DFT results

Compound	Space group	System	Functional	Remark	Result
BaNb2O6 (barium metaniobate)	Pbam, no. 55	(100) surface plane, O-terminated, with O and O beneath	r²SCAN	-	specific surface energy 0.78 J m⁻²
melilite CoSr2Si2O7	-	(101) surface plane, terminated by O (out of 3 O), with Sr, 2 O (out of 3 O) and Si beneath	r²SCAN+U	-	specific surface energy 0.99 J m⁻²
Cs3HgCl5 (cesium mercury chloride)	Pnma, no. 62	(010) surface plane, Cs-terminated, with Cl beneath, from the bulk band edges	r²SCAN+rVV10	-	ionization potential 5.24 eV
BaMn3P4O14	P21/c, no. 14	(100) surface plane, terminated by a half-occupied layer of MnO2, with O beneath	r²SCAN+U	-	depth of empty surface states below the conduction band minimum 0.38 eV; half the trace of the surface stress tensor (tensile positive) -0.5 N/m
Li2ZnSiO4	P21/c	(10-2) surface, ending in Li over O	r²SCAN	-	filled surface-state level above E_v 0.20 eV; half the trace of the surface stress tensor (tensile positive) -0.3 N/m
hexagonal lanthanum sesquioxide	-	N–Sr defect pair (N_O–Sr_La)	PBE0	the host may rearrange around N_O–Sr_La(+2)	(3+/2+) CTL above the VBM 2.21 eV
wurtz-stannite HgCu2SiSe4	-	-	r²SCAN	-	formation enthalpy -0.35 eV atom⁻¹
Li2OHI	Pnma, no. 62	I vacancy (V_I)	HSE	-	(+/0) CTL above the VBM 4.02 eV; (+/0) CTL below the CBM 1.43 eV; (0/−) CTL above the VBM 5.00 eV; (0/−) CTL below the CBM 0.45 eV